DFT results

Ba2La2Cu2Se3S3 (P-1), 2 + 2 superlattice | PBEsol | average electron effective mass: 0.62 mₑ
orthorhombic AlScTe3 (Imm2, orthorhombic), (1+1) SL | r2SCAN (remark: doubtful) | average electron effective mass: 1.67 mₑ
orthorhombic SnSeS (I212121, orthorhombic), (1+1) SL | WC | average electron effective mass: 0.30 mₑ
orthorhombic MnRb2Br2Cl2 (Cmm2, orthorhombic), (2+2) SL | PBEsol (remark: not the ground state; doubtful) | average electron effective mass: 1.18 mₑ
CsRbAg2Cd2Se4 (P-4m2), 2 + 2 superlattice | HSE06 | average electron effective mass: 0.20 mₑ
tetragonal Pb2RuFeNb2Li2 (P-4m2, tetragonal), (1+1) SL | LDA (remark: doubtful) | average electron effective mass: 0.43 mₑ
orthorhombic InS (Pnnm, orthorhombic) | r2SCAN+D4 | average electron effective mass: 0.31 mₑ; vs measured: electron mass 0.4 m_e (orthorhombic)
monoclinic TiHfGe2O8 (P2/c, monoclinic), (2+2) SL | MS2 (remark: doubtful) | average electron effective mass: 3.11 mₑ
orthorhombic ordered Sc0.5Al0.5N (Pmc21, orthorhombic) | AM05 | average electron effective mass: 0.63 mₑ
ferroelectric TaLiO3 | PBEsol | average electron effective mass: 0.98 mₑ
orthorhombic Mg4CaBaSb4 (Cmme, orthorhombic), (2+2) SL | LDA | average electron effective mass: 0.30 mₑ
monoclinic Mn2WCrO8 (C2/m, monoclinic), (2+2) SL | r2SCAN | average electron effective mass: 1.18 mₑ
monoclinic Al2SeSBrCl (Pm, monoclinic), (1+1) SL | rev-vdW-DF2 | average electron effective mass: 0.29 mₑ
Na2Sr2ZnHgBi2 (P-4m2), 1 + 1 superlattice | r2SCAN | average electron effective mass: 0.21 mₑ
tetragonal AuAgRb2C4 (P-4m2, tetragonal), (2+2) SL | AK13 | average electron effective mass: 0.53 mₑ
tetragonal MoCa2SeO8 (I-4, tetragonal), (1+1) SL | HSE06 | average electron effective mass: 4.63 mₑ